- SiMe3Cl adsorbed on α-cristobalite SiO2(101) with 4.9 NH2 per nm², coverage 0.61 per nm², intact: r2SCAN+rVV10 (remark: not checked against measurements; the surface is metastable, as it has a lower form) adsorption energy (negative if bound) -0.48 eV
- a shorted capacitor of polar (Pca21) HfO2 (001) between Ti-ended TiN(111) electrodes, 8 cation planes thick, rock-salt TiN strained to fit the film, abrupt single-domain model, polarization counted from cubic fluorite, with 1/2 F added for each outermost cation at its top interface, at the bottom electrode: TASK on r2SCAN+rVV10 geometries (remark: the same calculation in r2SCAN+rVV10 missed its lab check; includes any change in the interface's bonding) change in the electron barrier on polarization switching (pointing away from the electrode minus toward it) -0.19 eV
- amorphous In-Ga-Zn oxide (In:Ga:Zn = 1:4:1), O atom (neighbours Ga at 1.86 Å (which has 5 O), Ga at 1.87 Å (5 O), Ga at 1.94 Å (5 O); 2.64 Å from the defect) at an O vacancy (charge 0; the missing O was bonded to 1 In, 1 Ga and 1 Zn; nearest metals In at 2.3 Å, Zn at 2.3 Å, Ga at 2.6 Å, Ga at 2.6 Å and Zn at 3.2 Å), 1 eV broadening, energy scale calibrated to ZnO's measured peak: LAK with a full core hole on r2SCAN geometries (remark: such values missed their lab check; a learned potential made the glass; it may ionize in a larger cell; includes a lasting rearrangement of the glass) onset of the O K-edge absorption (where the cross-section reaches 0.25 Mb) 532.27 eV, centroid of the O K-edge absorption (over 528 to 548 eV) 539.66 eV, peak energy of the O K-edge absorption (1st of 3 peaks) 534.0 eV, peak energy of the O K-edge absorption (2nd of 3 peaks) 536.9 eV, peak energy of the O K-edge absorption (3rd of 3 peaks) 542.2 eV
- Sc at the coincidence interface of Cu(111) with N-terminated TiN(111), one solute atom per 0.66 nm², matched at 4:3 surface cells, rotated by 30°, TiN strained by -2.4% and -2.4%: r²SCAN (remark: this method missed its lab check; an idealized interface, with no sites tried inside the TiN; the two sides sheared, so it depends on the coverage) Rice-Wang change in the work of separation per solute atom (negative if embrittling) (solute on the TiN fracture surface) -2.07 eV, change in the work of separation per area (solute on the TiN fracture surface) -0.50 J/m²
- the aqueous cleavage of the Ti-O bond of Ti(OH)F2-OTi(OH)3 (a cluster model of TiO2) by H3PO4, 3 further explicit waters, etchant at 1 mol/L, a path on which the metal first binds the new group: PBE0-D3(BJ)/SMD//B3LYP-D4 (remark: this method missed its lab check; includes the metal's uptake of water; the metal may hold too few waters; forms with a further bridge, which can be much lower, were left out) Gibbs energy of the third intermediate relative to the separated reactants (with the bond whole and a new group other than water on the metal, 25 °C) -24.2 kJ/mol, Gibbs energy of the fourth transition state relative to the separated reactants (Ti-O breaks, 25 °C) 6.7 kJ/mol, Gibbs energy of the product complex relative to the separated reactants (25 °C) -23.5 kJ/mol
- pristine Mo(110), band of the umbrella of CH3 bonded to Si (one mode per cell) at the reacting site before the step Cl* + SiMe3* → SiMe3Cl (earlier: SiMe3Cl dissociates at its bond to Cl), 1.1 nm² cell: r2SCAN+rVV10 (remark: such values missed their lab check in r2SCAN+rVV10) harmonic wavenumber 1240 cm-1, harmonic wavenumber with D in place of H 968 cm-1
- cleavage of NiCl₂* into NiCl* + Cl* on a δ-Ni₂Si(100) slab (cell axes b < a < c) terminated by Ni and pre-covered by 13.4 Si per nm², 1.05 nm² cell: harmonic transition-state theory on RPBE//rev-vdW-DF2 (remark: the saddle is mainly another motion than the bond's breaking) log10 of the reaction probability per collision from the gas (300 °C) 0.0
- initially clean anatase TiO₂(001) after adsorption of 3.1 HBr/nm², 1.28 nm² cell: r2SCAN+rVV10 (remark: a rebuilt layer, which a real surface needn't reach; the starting surface has a lower form) number of broken back bonds in the cell 3
- hydroxylated monoclinic ZrO2(001), with 7.5 bridging OH per nm², surface Zr atom (bonded to 6 O, and to N of the adsorbate; 1.0 Å below the adsorbate-free surface's top heavy atom) beside the adsorbed product of the step O-H* + Zr(NMe2)4 → O-Zr(NMe2)3* + HNMe2, coverage 0.93 per nm²: HSE06 ΔSCF on r2SCAN+rVV10 geometries (remark: its lab check passed, but had no case like this; the product may have lower forms; less sure for a transition metal in a compound) core-level Zr 3d5/2 binding-energy shift (relative to the substrate's own line) -0.13 eV
- a-HfO₂-coated a-Al₂O₃, O vacancy (charge +2; 5.1 Å into the amorphous Al2O3 from the interface; nearest its centre are O at 1.5 Å, Al at 1.9 Å and Al at 2.1 Å) in a stack: PBEsol on HSE06 geometries (remark: atoms' shifts narrowly missed their lab check; one small model of the interface; includes a wider rearrangement of the stack) initial-state Al 2p binding-energy shift caused by the defect (one atom 3.3 Å from the defect's centre) 0.65 eV, initial-state O 1s binding-energy shift caused by the defect (one atom 3.4 Å from the defect's centre) 1.39 eV, initial-state Al 2p binding-energy shift caused by the defect (one atom 3.5 Å from the defect's centre, the lower in value of 2 sorts there) 0.87 eV, initial-state Al 2p binding-energy shift caused by the defect (one atom 3.5 Å from the defect's centre, the higher in value of 2 sorts there) 1.30 eV, initial-state O 1s binding-energy shift caused by the defect (one atom 3.5 Å from the defect's centre) 1.11 eV
- the gas-phase ligand exchange WH(O)2Cl + AlH3 → WH2(O)2 + AlH2Cl: ωB97X-D3(BJ) transition-state entropy at 298 K and 1 bar (relative to the separated reactants, singlet path, step 1 of 2) -152.2 J/(mol K), zero-point contribution to the transition-state enthalpy (relative to the separated reactants, singlet path, step 1 of 2) 10.0 kJ/mol
- amorphous In-Ga oxide (In:Ga = 1:2), Ga atom (bonded to 4 O; to 5 O without the defect; 3.98 Å from the defect) at an O vacancy (charge 0; the missing O was bonded to 1 In and 2 Ga; nearest metals Ga at 1.7 Å, In at 1.8 Å, Ga at 2.4 Å, Ga at 3.4 Å and Ga at 3.4 Å): r²SCAN (remark: such values missed their lab check; a learned potential made the glass; it may ionize in a larger cell) quadrupole coupling C_Q of ⁷¹Ga -25.9 MHz, field-gradient asymmetry η 0.26
- RhSi (Pnma), Br migration by the interstitial mechanism, at rest Br takes a site of Si and pushes that atom out, in the fastest direction, along [010]: RPBE + harmonic transition-state theory on rescaled r2SCAN geometries and vibrations (remark: not checked against measurements; the lowest interstitial has a host atom off its site, which may take a high barrier to reach; the small cell strains the interstitial, raising its energy; the small cell strains the saddle, raising its energy; a lower path may have been missed; most of the impurity would be trapped at vacancies, so a measured diffusivity would be lower) log10 of the diffusivity in m²/s (100 °C) -31.1, log10 of the diffusivity in m²/s (400 °C) -20.4, log10 of the diffusivity in m²/s (800 °C) -15.4, activation energy of diffusion (Arrhenius slope at 400 °C) 1.78 eV, log10 of the diffusion prefactor D0 in m²/s (400 °C) -7.0
- Sc(OH)Cl₂ + H₂O → Sc(OH)₂Cl + HCl (gas-phase protonolysis): CCSD(T)//ωB97X-D3(BJ) (remark: the same calculation in ωB97M-V missed its lab check on transition metals' reaction enthalpies) reaction enthalpy at 298 K 33.8 kJ/mol
- cubic HfC (hafnium carbide) (Fm3̄m, cubic), Crᵢ center: r²SCAN (remark: not checked against measurements) solution energy (against bulk Cr) 7.11 eV
- amorphous SiOₓ with x = 1.5 (modelled as Si44O66), reaction Si-O + HCl → Si-Cl + H-O of one molecule with one Si-O bond, at one 1.63 Å bond picked as typical, with the attacked Si bonded to 3 O and 1 Si, and the leaving O to 2 Si at an angle of 146° to the bond: r2SCAN+rVV10 (remark: the glass is a bond-switching model; rough, as the saddle's unstable mode wasn't resolved; the attacked bond doesn't fully break) zero-point correction to the transition-state energy (relative to the free gas and the empty glass) 0.12 eV